{"compound": "hexagonal La2O3", "space_group": "P-3m1", "system": "vacancy of O, charge -1, spin 1/2, on the O site with 6 La at a mean 2.73 Å, about C3v symmetry, nucleus: La with 6 O at 2.37 to 2.85 Å, 3.72 Å from the atom with the most spin, mean of 3 alike", "method": "HSE06", "remark": "hardly checked against measurements for such a metal; this charge is never the stable one; the defect's images may have set the spin's place; the orbital term is left out, and may be large; the isotropic part lacks core polarization", "¹³⁹La isotropic hyperfine coupling constant [MHz]": 13.0, "b(¹³⁹La) (A∥ = a_iso + 2b) [MHz]": 6.00}